Calculated properties

When Zn2GeSiN4 [I-4, #82] (biaxial ε∥ = -2%, (001) plane) is calculated with PBEsol on HSE06 bands + spin-orbit coupling, the electron mobility (directional average, 300 K) is 679.2 cm2/V·s, the electron mobility (strain-plane average, 300 K) is 675.4 cm2/V·s and the μn (300 K, normal to strain plane) is 686.8 cm2/V·s.

When Cu2HfCa [P4/mmm, #123] is calculated with r²SCAN, the average volume per atom is 19.2 Å³/atom.

When SnMoHf [I4/mmm, #139] (constrained to the HfNbSn lattice) is calculated with r²SCAN (remark: without LO-TO splitting), the highest optical phonon frequency at Γ is 213 cm⁻¹.

When Hg5S2Te3 [R3m] is calculated with r²SCAN, the theoretical density is 7.616 g/cc, the mean nearest-neighbour distance is 2.676 Å, the a is 4.470 Å, the cell parameter along the c axis is 54.81 Å and the average distance from the Hg site to its 4 nearest neighbors is 2.743 Å.

When Sn2SrCa2O7 [I4/mmm, #139] is calculated with MACE-MPA-0 (machine-learned potential), the average volume per atom is 14.1 Å³/atom.

When Cd2AgZr [P4/mmm, #123] is calculated with r²SCAN, the average volume per atom is 20.4 Å³/atom.

We ran HSE on C11b PdTi2 (biaxial ε∥ = -3%, (100) plane) and found that its softest optical mode frequency at q = 0 (negative if unstable) is 159.2 cm⁻¹.

We ran DFT-LDA on Au2GeSiS4 [Fmm2, #42] and found that its average volume per atom is 19.9 Å³/atom.

We ran HSE on Rh2LaSi2C [I4/mmm, #139] and found that its ΔHf is -0.99 eV atom⁻¹.

When TiZn2GeO6 [R3, #146] is calculated with BEEF-vdW, the bulk elastic modulus is 171 GPa.

When Hf3TiC2Si2 [P3m1] is calculated with GGA-PBEsol, the stiffness matrix element C33 is 308.0 GPa, the stiffness matrix element C44 is 137.3 GPa, the Poisson's ratio νH in the Hill approximation is 0.231, the longitudinal sound velocity vl (polycrystalline) is 5.834 km s⁻¹, the polycrystalline shear wave velocity is 3.449 km s⁻¹ and the Debye characteristic temperature from elastic data is 466.2 K.

When VTa5CN5 [P3m1, #156] is calculated with SevenNet-0 (machine-learned potential), the bulk elastic modulus is 311 GPa.

When Sr2SF2 [I4/mmm] is calculated with GGA-PBEsol, the CBM effective mass is 0.72 m_0.

When CdMgGe2As4 [I-4, #82] (pressurized to 3 GPa) is calculated with GGA-PBEsol, the softest optical mode frequency at q = 0 (negative if unstable) is 40.67 cm⁻¹.

When Cs2Rb2HFBr2 [P2/m] is calculated with DFT-LDA (remark: doubtful: the cell and its end members may not have kept one structure), the Rb4HFBr2–Cs4HFBr2 mixing energy (P2/m endmembers as reference) is 31.90 meV per atom.

We ran HSE on WCu3Al4 [Cmmm] and found that its calculated E_gap is 0.00 eV.